Simulation summary

| formula | symmetry | case | theory | remark | result |
|---|---|---|---|---|---|
| hydroxylated monoclinic HfO2 (-111) facet with 2.3 terminal OH and 2.3 μ-OH groups per nm² | - | surface Hf atom (bonded to 6 O, and to S of the adsorbate; 1.6 Å below the adsorbate-free surface's top heavy atom) beside reacted COS (turned into CHO2S (with OH from the slab, on Hf)), surface concentration Γ = 0.76 nm⁻² | HSE06 ΔSCF on r2SCAN+rVV10 geometries | its lab check passed, but had no case like this; its calibration, in a metal, may not carry over; other products may be lower; less sure for a transition metal in a compound | BE(Hf 4f7/2) relative to E_vac of the surface prior to adsorption (single-line experimental calibration) 21.50 eV |
| zincblende GaAs | F-43m | V_{Ga}–B_{Ga} center, charge 0, spin 3/2, about Cs symmetry, nucleus: As with 1 B at 2.13 Å and 2 Ga at 2.49 to 2.50 Å, with the most spin | PBEsol on HSE06 geometries | the ground state is unsure; not a gapped ground state in this method; the isotropic part lacks core polarization; in a test radical the isotropic part was over 25% off the all-electron value | ⁷⁵As isotropic hyperfine coupling constant a_iso 58.9 MHz; axial component T of the As-75 hyperfine tensor (A∥ = a_iso + 2T) 43.7 MHz |
| Al diffusion along the Cu(111)/W(110) coincidence interface | - | domain matching at 10:8 surface unit cells, 5.3° twist, W carrying strains of -0.3% and -2.3% | r2SCAN meta-GGA | this method missed its lab check; an idealized interface | total activation energy for diffusion along [-101] 1.87 eV; total activation energy for diffusion along [1-21] 1.77 eV; activation energy difference relative to bulk diffusion, along the easiest direction -0.11 eV; Qgb,min − Q_bulk + E_seg -0.32 eV |
| cubic Y2O3 | - | Cu_{Y} center, charge +2, spin 1, on the Y site with 6 O at a mean 2.28 Å, about C1 symmetry, nucleus: O with 4 Y at 2.18 to 2.39 Å, 2.76 Å from the atom with the most spin | r2SCAN on HSE06 geometries | a lower, rearranged state exists | ¹⁷O CQ -1.68 MHz; site spin magnetisation (Voronoi-cell integration) 0.127 electrons |
| IrSi | Pnma | Sn on Ir's site | r2SCAN meta-GGA | not checked against measurements | defect formation energy of dissolved Sn, chemical potentials fixed by bulk Sn and bulk Ir 2.21 eV |
| individual Ti atom on the (110) surface of Rh | - | - | DFT (PBEsol) | the same calculation in r2SCAN+rVV10 missed its lab check on metal adatoms; the adatom is metastable, as it's lower once it enters or rearranges the surface | adsorption energy relative to the free atom (negative = bound) -7.430 eV |
| amorphous In-Ga oxide (In:Ga = 1:1) | - | Ga atom (bonded to 4 O; to 5 O without the defect; 2.53 Å from the defect) at an O vacancy with one H 4.3 Å away (charge -1; as H on metal; the missing O was bonded to 1 In and 2 Ga; the metals nearest to the vacant site are Ga at 1.6 Å, Ga at 1.7 Å, In at 1.8 Å, Ga at 2.7 Å and Ga at 4.2 Å) | r2SCAN meta-GGA | such values missed their lab check; a learned potential made the glass; metals trap two of the electrons, and in HSE06 such forms are almost never as stable as charge +1 | nuclear quadrupole coupling constant C_Q of ⁷¹Ga -19.7 MHz; EFG tensor asymmetry 0.61 |
| α-Al2O3 | R-3c | C on Al's site next to a vacancy of O, net spin 0 μB at charge +1 and 1 μB at charge 0, in a metastable form at charge 0 | r2SCAN meta-GGA | one charge is never the lowest (negative U); such values missed their lab check | PL FWHM (0 K, electron capture, initial charge +1) 0.82 eV; 0 K emission peak width (FWHM) for capture of a VBM hole by the 0 charge state 0.81 eV |
| O-covered W(110) (0.50 ML, threefold sites, 2×1) | - | surface W atom (bonded to 2 O and 10 W, and to Cl of the adsorbate; 1.1 Å below the adsorbate-free surface's top heavy atom) beside reacted SiMe3Cl (split into C3H9Si (on O) and Cl (on W)), surface concentration Γ = 0.88 nm⁻² | r2SCAN ΔSCF on r2SCAN+rVV10 geometries | its lab check passed, but had no case like this; other products may be lower | EB(W 4f7/2) (EF = 0, calibrated to one experimental line) 31.86 eV; ΔBE(W 4f7/2) vs. the substrate peak 0.47 eV; ΔBE_initial(W 4f7/2) vs. substrate peak 0.59 eV; final-state (screening) contribution to the W 4f7/2 binding energy shift from the substrate line -0.12 eV |
| cubic NiAl | Pm-3m | Ca impurity, chemical potentials bounded by the elemental phases or spontaneous vacancy formation, competing compounds not considered | RPBE on r2SCAN geometries | the same calculation in r2SCAN missed its lab check | Q (V_Al mechanism, equilibrium, Ni-rich, from the most stable site) 2.23 eV; equilibrium activation energy for diffusion by the Al vacancy mechanism, relative to its most stable site (Al-rich limit) 3.27 eV |
| interstitial Ag in organosilicate glass (SiCOH) with a CH3/Si ratio of 2/3 | - | charge state q = -1, electron chemical potential at midgap, average over the cells' most stable sites | DD-PBE0 on r2SCAN geometries | not checked against measurements; the glass is a bond-switching model | E_sol (ref. free Ag atom) 2.46 eV |
| gas-phase reaction SiHCl2OCH3 + CH3OH → SiHCl(OCH3)2 + HCl | - | - | r2SCAN-D4//ωB97X-D3(BJ) | - | H(products) − H(reactants) at 298 K -16.6 kJ mol⁻¹ |
| a-InGaO (In:Ga = 2:1) | - | O atom (bonded to 4 In; 3.41 Å from the defect) at an O vacancy (charge 0; the missing O was bonded to 2 In and 1 Ga; nearest metals Ga at 1.6 Å, In at 1.9 Å, In at 2.6 Å, Ga at 3.1 Å and In at 3.6 Å) | HSE06 on r2SCAN geometries | such values missed their lab check; a learned potential made the glass | NQCC C_Q for ¹⁷O 1.58 MHz |
| the gas-phase silylation SiF4 + Si2Cl6 → SiCl3SiF3 + SiCl3F | - | - | CCSD(T)//ωB97X-D3(BJ) | not checked against measurements | H(products) − H(reactants) at 298 K 26.7 kJ mol⁻¹ |
| (110) surface of CuCl | - | ligand transfer Cl* + Htfac → tfac* + HCl (tfac = trifluoroacetylacetonate), which hands tfac to a top Cu atom (originally bonded to 3 Cl), cell area 1.60 nm² | HSE06-D3(BJ)//r2SCAN+rVV10 | r2SCAN+rVV10 missed its lab check on barriers; includes a rearrangement after desorption; no saddle was found; the whole slab distorted, so it may not be the real surface | overall barrier height with desorption, max(Ej − Ei) for state j after state i 2.41 eV |
| H at an O vacancy near the interface of a HfO2/SiO2 stack on Si(001) | - | 0.1 Å into amorphous SiO2 from interface 1, the upper Si(001) face against SiO2 | HISS | one site in one model; not checked against measurements | binding energy of H relative to a free H atom (positive if bound), charge state 0 before and after binding 1.33 eV; binding energy of H relative to a free H atom (positive if bound), charge state -1 before and after binding 3.72 eV; energy required to remove H as a free atom with EF at the top of the Si valence band 2.36 eV; BE relative to gas-phase atomic H (EF = (EC + EV)/2 of Si, positive = favorable binding) 1.66 eV; hydrogen binding energy referenced to the free atom for a Fermi level at the silicon conduction band edge (positive when bound) 1.64 eV |
| stibnite (Sb2S3) | - | W_{Sb} center, substitutional on Wyckoff letter c (multiplicity 4), sulfur coordination number 5, mean neighbour distance 2.70 Å | r2SCAN+rVV10 with HSE06 band edges | a charge may not be stable | 0–0 transition energy for hole capture starting from charge state +1 1.03 eV; relaxation energy E_rel (hole capture, initial charge +1) 0.30 eV; mean phonon energy Eph for capture of a hole by the +1 charge state 32 meV; lower-bound Huang-Rhys factor for capture of a hole by the defect with charge +1 9.6; classical hole capture barrier from the configuration coordinate diagram (initial charge +1) 0.43 eV; 300 K emission peak width (FWHM) for capture of a VBM hole by the +1 charge state 0.31 eV |
| SiHCl3* dissociation into SiCl3* and H* on Si-terminated Mo3Si(110) with 11.8 preadsorbed N atoms per nm² | - | A = 1.35 nm² | optB88-vdW//rev-vdW-DF2 | not checked against measurements; the surface itself rearranges; the layer rearranges into a lower form than its reference; the layer rearranges into a higher form than its reference, and a lower one may exist; the layer has a lower arrangement that the search missed; may include a further rebuilding of the surface | energy of reaction with all species adsorbed separately -1.53 eV |
| wurtzite GaN | - | Sn_{Ga}–Mn_{Ga} center, spin state with total moment 3 μB for defect charge +2 and 4 μB for defect charge +1 | HSE06 hybrid DFT | the pair isn't bound at some charges; such energies were too low in their lab check | vertical emission energy for radiative electron capture at charge state +2 2.06 eV; vertical absorption energy for exciting a valence band electron to the defect at charge +2 1.16 eV |
| cubic TaN | Fm-3m | freestanding 0.59-nm-diameter nanowire oriented along the [110] direction, wire stoichiometry Ta4N4, 8 atoms in the 1D unit cell, temperature 300 K, axial current flow | RPBE on rescaled r2SCAN geometries | not checked against measurements | conductance in the ballistic limit 2.00 G₀; ballistic conductance per unit cross-sectional area 0.557 ×10¹⁵ S/m²; ballistic G/A as a fraction of the bulk value 0.345; bulk-normalized conductivity (CRTA, same τ as bulk) 0.216; ballistic conductance fraction max(G↑, G↓)/(G↑ + G↓) 50 % |
| wurtzite ZnO | P63mc | Cu on Zn's site next to N on O's site, charge 0, Cs symmetry | HSE06 at r2SCAN's lattice | - | N–Cu bond length at the defect 1.811 Å |
| bilayer of GaSe-type Ga2SSe (Se-Ga-Ga-S from the bottom) on ZrS2 in AbC CaaC stacking | - | stacking order: bottom → top, anions: uppercase, in-plane lattices: strained to match | optB86b-vdW | not checked against measurements | electrostatic potential step Δφ across the slab (vacuum above minus below) -76.6 mV |
| bare tetragonal W2N(001), of the β-Mo2N type | - | ordered monolayer of the thiol C6H6S (R-SH → RS* + ½ H2, R = phenyl), 3.64 molecules per nm², 2 per cell | BEEF-vdW on rev-vdW-DF2 geometries | not checked against measurements | substrate work function before coating 4.18 eV |
| Si(100)-(2×1), with one H on each dimer atom | - | Mn atom (in C5H5Mn; bonded to 5 C, and to Si of the surface) of the adsorbed product of the step Si-H* + MnCp2 → Si-Mn(C5H5)* + CpH, coverage 0.85 per nm² | r2SCAN ΔSCF on r2SCAN+rVV10 geometries | not checked against measurements; the product may have lower forms; less sure, as electrons probably drifted into a level that the hole pulls down; about the mean of a spin-split line; less sure for a transition metal in a compound | core-level Mn 2p3/2 binding-energy shift (relative to Mn bonded to 8 C in gaseous Mn(MeCp)(CO)3) -0.64 eV; final-state (screening) part of the Mn 2p3/2 shift (relative to Mn bonded to 8 C in gaseous Mn(MeCp)(CO)3) -0.90 eV |